According to DD-PBE0 on HSE06 geometries, the (Ge_Si + C_i) complex in silicon (charge -1, spin 1/2, about Cs symmetry, nucleus: Si with 4 Si at 2.32 to 2.36 Å, 3.69 Å from the atom with the most spin, mean of 2 alike) has a local spin population from Voronoi analysis of 0.026 electrons.